DFT results

r²SCAN run on cubic cobalt arsenide Co3As (space group Pm-3n) finished: formation enthalpy = 0.13 eV per atom
r²SCAN run on TiAu2Al (space group P4/mmm) finished: formation enthalpy = -0.45 eV per atom
PBEsol run on rhombohedral intermetallic Hf3Zr3PtLi (space group R3) finished: formation enthalpy = -0.12 eV per atom
PET-OMat-S (machine-learned potential) run on rhombohedral gallium aluminum phosphide Ga2Al3P5 (space group R3m) finished: formation enthalpy = -0.55 eV per atom
PBEsol run on rhombohedral calcium iron bismuth oxide CaFeBi2O6 (space group R3) finished: formation enthalpy = -1.63 eV per atom
r²SCAN run on tetragonal Rb2SnBr2I2 (space group I4/mmm) finished: formation enthalpy = -1.48 eV per atom
r2SCAN+D3(BJ)-ATM run on tetragonal C6H8FNO2 (space group P41) finished: formation enthalpy = -0.33 eV per atom
PBEsol run on monoclinic scandium sodium indium selenide Sc2NaInSe4 (space group P2/m) finished: formation enthalpy = -1.37 eV per atom